Computed values

PBEsol on HSE06 bands with spin–orbit coupling gives GaBP2 in R3m, rhombohedral a 300 K ab-plane hole mobility μh of 769.3 cm² V⁻¹ s⁻¹, an average hole drift mobility in the plane of strain at 300 K of 518.9 cm² V⁻¹ s⁻¹ and a μp normal to the strained plane at 300 K of 769.3 cm² V⁻¹ s⁻¹. GGA-PBEsol gives the magnesium tungsten nitride Mg3W2N6 in I4/mmm, tetragonal a DOS within ~0.4 eV of EF of 0.077 states/eV per atom.